Calculated properties

Calculations on hydrogen interstitial defect in amorphous In-Ga-Zn oxide of metal composition In:Ga:Zn = 1:3:6 (154-atom sample no. 6) with HISS (remark: a learned potential made the glass; the activation energy is too high, to judge by measurements) yield an effective long-range hopping barrier with the deepest site as energy zero, charge +1 of 1.25 eV.
Calculations on the point defect Ag<sub>i</sub> in 4H-carborundum with r2SCAN with HSE06 band edges (remark: a lower state may be missing; less sure for a partly filled d or f shell; the host's gap may be too narrow) yield a trap level E<sub>t</sub> − E<sub>v</sub> (1+/2+) of 0.58 eV and a trap depth E<sub>c</sub> − E<sub>t</sub> (1+/2+) of 2.55 eV.
With LDA on r2SCAN+rVV10 geometries, we obtain for an unsupported 8-cation-layer slab model of the (01-12) surface of α-Al<sub>2</sub>O<sub>3</sub> (corundum, R-3c) (indexed on a 4.8 × 4.8 × 13.0 Å cell, with 1 × (O replaced by NH) on each face per 24 Å² cell) (remark: not checked against measurements; sensitive to the arrangement of H) an abs. face-to-face vacuum-level offset of 0.00 eV.
Calculations on the reaction O-H* + Mo(NtBu)2(NMe2)2 → O-Mo(NtBu)2(NMe2)* + HNMe2 (Mo(NtBu)2(NMe2)2 = bis(tert-butylimido)bis(dimethylamido)molybdenum) at a full inhibitor layer of bis(dimethylamino)dimethylsilane (bound by SiMe2(NMe2)2 + H* → SiC4H12N* + C2H7N; 2.1 per nm²) on non-crystalline SiO<sub>2</sub> with 4.1 surface OH groups per square nanometer (1.45 nm² cell, gas at 10 Pa) with transition-state theory on rev-vdW-DF2//r2SCAN+rVV10 (remark: not checked against measurements; from a constrained structure, not a true saddle; one patch of a glass that a learned potential made; the slab has a lower form; with estimated vibrations) yield a log10 of the net rate per site in s⁻¹ at 150 °C, for this reaction in the absence of competing ones of -12.6, a log10 of the net rate per site in s⁻¹ at 250 °C, for this reaction in the absence of competing ones of -11.8 and a log10 of the net rate per site in s⁻¹ at 350 °C, for this reaction in the absence of competing ones of -11.2.